orthorhombic Ti-V compound Ti2V (space group Cmcm, No. 63)
functional: HSE06
calculated electronic band gap: 0.00 eV

cubic Sc-Mn-Rh-Pt compound ScMnRhPt (space group F-43m, No. 216)
functional: r2SCAN
ΔEf: -0.93 eV atom⁻¹

C2Br4S2 (space group P21/c), on the lattice of C2Cl4S2
functional: LDA
calculated electronic band gap: 2.08 eV

trigonal scandium potassium telluride ScKTe2 (space group P-3m1, No. 164)
functional: GW (G0W0@r2SCAN)
calculated electronic band gap: 2.22 eV

orthorhombic MgMn2Se2Te (space group Imm2, No. 44), same cell size and shape as MgZn2Se2Te
functional: r2SCAN
largest local spin magnetic moment μ_spin: 4.448 μ_B

tetragonal Y-Hf-Ru compound YHfRu2 (space group P4/mmm, No. 123)
functional: LDA
electronic DOS in a window of about ±0.4 eV centered on the Fermi energy: 0.530 states/eV per atom

CaAl2B2O7 (space group R32), at 2 GPa
functional: LDA
calculated electronic band gap: 4.70 eV

rhombohedral magnesium cadmium oxide MgCdO2 (space group R-3m, No. 166), +2% (0001) biaxial strain, out-of-plane dimension fixed
functional: PET-OMat-S (machine-learned potential)
energy difference ΔE with respect to the unstrained lattice: 8.619 meV atom⁻¹
mean in-plane normal stress in the tension-positive convention: 5.678 GPa